DFT results

- W(110) (clean surface), trimethylaluminium adsorbed on a full inhibitor layer of butanethiol (bound by BuSH → C4H9S* + ½ H2; 6.1 per nm²), 1.48 nm² of surface per supercell: optB88-vdW//r2SCAN+rVV10 (remark: not checked against measurements) molecular adsorption energy (negative if bound) -0.42 eV
- amorphous HfO2 with 6.7 OH per nm², reaction [C5H7O2]* + Hf(MeCp)2Me2 → Me* + [C5H7O2]Hf(MeCp)2Me* (Hf(MeCp)2Me2 = dimethylbis(methylcyclopentadienyl)hafnium) at a full inhibitor layer of acetylacetone (enol) (bound by Hacac + OH* → C5H7O2* + H2O; 3.3 per nm²), 1.19 nm² cell: optB88-vdW//r2SCAN+rVV10 (remark: not checked against measurements; from a constrained structure, not a true saddle; one patch of a glass that a learned potential made) transition-state energy (relative to the separated reactants) 1.94 eV, activation barrier (from the adsorbed state) 2.90 eV
- bare Ru(0001), reaction Hf(NMe2)4 → Hf(NMe2)3* + NMe2* (Hf(NMe2)4 = tetrakis(dimethylamido)hafnium) at a full inhibitor layer of diethyl disulfide (bound by Et2S2 → 2 C2H5S*; 2.5 per nm²), less one molecule per cell,, 1.57 nm² cell, gas at 10 Pa: transition-state theory on optB88-vdW//r2SCAN+rVV10 (remark: not checked against measurements; with estimated vibrations) log10 of the rate constant of the reaction from the adsorbed state in s⁻¹ (250 °C) 6.7
- Cu(111) (clean surface), reaction [C2H4S2]H* + Ru(EtCp)2 → [C2H4S2]Ru(EtCp)* + EtCpH (Ru(EtCp)2 = bis(ethylcyclopentadienyl)ruthenium) at a full inhibitor layer of 1,2-ethanedithiol (bound by ethanedithiol → C2H5S2* + ½ H2; 6.1 per nm²), less one molecule per cell,, supercell area 1.48 nm², p$_{gas}$ = 10 Pa: transition-state theory on optB88-vdW//r2SCAN+rVV10 (remark: not checked against measurements; the reference layer relaxed to a lower form; with estimated vibrations) Arrhenius activation energy of desorption of the gaseous product (250 °C) 2.20 eV, log10 of the rate constant of desorption of the gaseous product in s⁻¹ (250 °C) -3.5
- H-passivated Si(110) with a single H bonded to every outermost Si atom, reaction Si-H* + HfCl4 → Si-HfCl3* + HCl, supercell area 1.25 nm², p$_{gas}$ = 10 Pa: transition-state theory on rev-vdW-DF2//r2SCAN+rVV10 (remark: this method missed its lab check on sticking probabilities; with estimated vibrations) log10 of the rate constant of the reaction from the adsorbed state in s⁻¹ (250 °C) -7.9
- bare amorphous Al$_2$O$_3$ surface, tricarbonyl(trimethylenemethane)ruthenium adsorbed, supercell area 1.11 nm², p$_{gas}$ = 10 Pa: transition-state theory on r2SCAN+rVV10 (remark: one patch of a glass that a learned potential made; the adsorbed molecule has a nearly broken bond) log10 of the equilibrium fractional coverage by the intact molecule, ignoring reactions (250 °C) -1.5
- TiN (100), bare, reaction Ru(tmm)(CO)3 → Ru(tmm)(CO)2* + CO* (Ru(tmm)(CO)3 = tricarbonyl(trimethylenemethane)ruthenium) at a full inhibitor layer of butylsilane (bound by SiH3(nBu) → SiC4H11* + ½ H2; 5.6 per nm²), less one molecule per cell,, 1.78 nm² of surface per supercell: optB88-vdW//r2SCAN+rVV10 (remark: not checked against measurements) reaction energy (from the separated reactants to the adsorbed products) 1.15 eV
- bare NiSi(010), in the setting Pnma, whose b is the shortest axis, MoF6 adsorbed, 1.13 nm² cell, gas at 10 Pa: transition-state theory on r2SCAN+rVV10 (remark: not checked against measurements; a lower, reacted state exists; the adsorbed molecule has a nearly broken bond; the slab has a lower form) log10 of the equilibrium fractional coverage by the intact molecule, ignoring reactions (250 °C) 0.0
- hydroxylated monoclinic ZrO2(-111), with 4.5 bridging OH per nm², carrying the product of O-H* + MoO2Br2 → O-MoO2Br* + HBr, reaction MoO2Br* + H2 → (MoO2Br·H2)* (with its H-H bond parted), 1.33 nm² cell: r2SCAN+rVV10 (remark: a structure isn't fully relaxed) length of the new H-O bond in the product (shorter of two) 0.96 Å, length of the new H-O bond in the product (longer of two) 0.97 Å
- a-SiO$_2$ with an OH site density of 4.1 sites/nm², reaction O-[C4H12NSi]* + Mo(NMe2)4 → O-Mo(NMe2)3* + [C4H12NSi]NMe2 (Mo(NMe2)4 = tetrakis(dimethylamido)molybdenum) at a full inhibitor layer of bis(dimethylamino)dimethylsilane (bound by SiMe2(NMe2)2 + H* → SiC4H12N* + C2H7N; 2.1 per nm²), supercell area 1.45 nm², p$_{gas}$ = 10 Pa: transition-state theory on rev-vdW-DF2//r2SCAN+rVV10 (remark: not checked against measurements; from a constrained structure, not a true saddle; one patch of a glass that a learned potential made; the slab has a lower form; with estimated vibrations) log10 of the rate constant of the reaction from the adsorbed state in s⁻¹ (250 °C) -19.4
- (2×1)-O/Mo(110) with 1/2 ML of O at 3-fold sites, inhibitor layer of aniline (bound by aniline → C6H6N* + ½ H2), 1.82 nm² of surface per supercell: RPBE//r2SCAN+rVV10 (remark: r2SCAN+rVV10 missed its lab check on layers' densities and losses) saturation coverage (until sites run out or further molecules gain over 0.7 eV less than the first) 3.3 molecules per nm²
- (0001) facet of hexagonal La$_2$O$_3$ bearing 10.0 hydroxyl (OH) groups per square nanometer, reaction O-H* + RuO4 → O-RuO3(OH)*, 1.20 nm² of surface per supercell: r2SCAN+rVV10 (remark: not checked against measurements; the slab has a lower form; the surface has many forms, and lower ones may exist) reaction energy (from the separated reactants to the adsorbed products, with the surface annealed) -0.72 eV
- Co(0001) (clean surface), reaction [C2H5O]* + MoCl5 → Cl* + [C2H5O]MoCl4* at a full inhibitor layer of ethanol (bound by EtOH → C2H5O* + ½ H2; 5.4 per nm²), less one molecule per cell,, 1.47 nm² of surface per supercell: r2SCAN+rVV10 (remark: not checked against measurements; the reference layer relaxed to a lower form) reaction energy (from the separated reactants to the adsorbed products) -4.09 eV, reaction energy (from the separated reactants to the separated products) -0.55 eV
- amorphous Si3N4 with 4.3 NH2 and 4.3 NH per nm², HfCl4 adsorbed on a full inhibitor layer of phenol (bound by phenol → C6H5O* + H*; 1.7 per nm²), 1.16 nm² cell: HSE06-D3(BJ)//r2SCAN+rVV10 (remark: not checked against measurements; one patch of a glass that a learned potential made; the slab has a lower form) molecular adsorption energy (negative if bound) -2.23 eV
- bare CoSi2(111), ending in a Si-Co-Si trilayer versus amorphous Si3N4 with 4.3 NH2 and 4.3 NH per nm², initial uptake of MoF6 with no inhibitor, precursor at 10 Pa: transition-state theory on r2SCAN+rVV10 (no better than guessing on published processes) (remark: this method missed its lab check on sticking probabilities; first steps on ideal surfaces, not a film's selectivity; one patch of a glass that a learned potential made; the slab has a lower form; this approach missed its lab check on selectivity; uptake on CoSi2(111) may be too high) log10 of the uptake rate on CoSi2(111) over that on Si3N4 (250 °C) 0.2, log10 of the uptake rate on CoSi2(111) over that on Si3N4 (400 °C) 1.0, log10 of the uptake rate on CoSi2(111) over that on Si3N4 (550 °C) 1.7
- bare TaN(100), cubic phase, distorted, reaction [C2H3O2]* + HfCl4 → Cl* + [C2H3O2]HfCl3* at a full inhibitor layer of acetic acid (bound by AcOH → C2H3O2* + ½ H2; 5.2 per nm²), 1.54 nm² of surface per supercell: r2SCAN+rVV10 (remark: the ideal slab's distortion is peculiar to this cell) reacting Hf-O distance at the transition state 2.95 Å, reacting Cl-Ta distance at the transition state 4.52 Å, reacting Hf-Cl distance at the transition state 2.28 Å, reacting O-Ta distance at the transition state 2.65 Å
- clean C54-TiSi$_2$(001) surface, reaction C4H7O* → C3H7* + CO* at a full inhibitor layer of butanal (bound by butanal → C4H7O* + H*; 3.8 per nm²), 1.57 nm² of surface per supercell: transition-state theory on r2SCAN+rVV10 (remark: this method missed its lab check on layers' densities and losses; the products may lie far above their lowest places; the slab has a lower form; with estimated vibrations) log10 of the reverse rate constant in s⁻¹ (250 °C) 10.5
- Pt(111) (clean surface), reaction [C2H3O2]* + Hf(NMe2)4 → NMe2* + [C2H3O2]Hf(NMe2)3* (Hf(NMe2)4 = tetrakis(dimethylamido)hafnium) at a full inhibitor layer of acetic acid (bound by AcOH → C2H3O2* + ½ H2; 7.2 per nm²), supercell area 1.67 nm², p$_{gas}$ = 10 Pa: transition-state theory on rev-vdW-DF2//r2SCAN+rVV10 (remark: not checked against measurements; a structure isn't fully relaxed; from a constrained structure, not a true saddle; with estimated vibrations) log10 of the rate constant of the reaction from the adsorbed state in s⁻¹ (250 °C) -24.9
- Cu2O(100) with 5.6 bridging OH per nm² (a model of copper's native oxide), carrying the product of O-H* + Ru(dmpd)2 → O-Ru(dmpd)* + Hdmpd, H2 adsorbed, 1.43 nm² of surface per supercell: r2SCAN+rVV10 (remark: a bond of the adsorbed molecule is much longer than in the gas; the precursor's own reaction is doubtful; the reference surface relaxed to a lower form) change in the cell's dipole moment on adsorption (positive if its positive end points outward) 0.03 e Å, zero-point correction to the adsorption energy 0.14 eV, harmonic entropy of adsorption (250 °C, 1 bar) -127 J/(mol K)
- amorphous RuO$_2$ film on Ru(0001) bearing 3.8 OH/nm² (model of the native oxide on Ru), tricarbonyl(1,3-cyclohexadiene)ruthenium adsorbed, 1.57 nm² of surface per supercell: r2SCAN+rVV10 (remark: a lower, reacted state exists; one patch of a glass that a learned potential made) shortest distance from the molecule's O to the surface's H 2.14 Å, net Bader charge of the adsorbed molecule 0.11 e
- NiAl (110), bare, reaction Ru(EtCp)2 → C14H17Ru* + H* (by C-H scission; Ru(EtCp)2 = bis(ethylcyclopentadienyl)ruthenium) at a full inhibitor layer of aniline (bound by aniline → C6H6N* + ½ H2; 4.3 per nm²), less one molecule per cell,, 0.92 nm² of surface per supercell: rev-vdW-DF2//r2SCAN+rVV10 (remark: not checked against measurements) transition-state energy (relative to the separated reactants) 1.25 eV, shift of the transition-state energy by the inhibitor (inhibited less uninhibited surface, each at its best site) 1.22 eV, reaction energy (from the separated reactants to the adsorbed products) 0.00 eV